DFT results

Task: estimate the PBEsol on r2SCAN geometries result for one impact of a neutral 50 eV Ar atom on β-Si3N4(0001) with 6.0 F and 6.0 NH per nm² (incident along the normal, aimed at a point 0.1 Å from the highest Si atom, on a line that passes 0.93 Å from F 1.1 Å above the top and 0.10 Å from Si 0.1 Å below the top, slab at 0 K, at the moment of the greatest force on the projectile) (remark: not checked against measurements; one trajectory, not a mean).
Answer: potential energy (relative to the slab at rest and the projectile far away) 17.98 eV

Q: What does PBEsol on r2SCAN geometries give for one impact of a neutral 25 eV Kr atom on clean Si(100)-p(2×2) with buckled dimers (incident along the normal, aimed at a point 0.1 Å from the highest Si atom, on a line that passes 0.10 Å from Si at the top and 1.82 Å from Si 1.4 Å below the top, slab at 0 K, at the moment of the greatest force on the projectile) (remark: not checked against measurements; one trajectory, not a mean)?
A: The potential energy (relative to the slab at rest and the projectile far away) is 5.46 eV.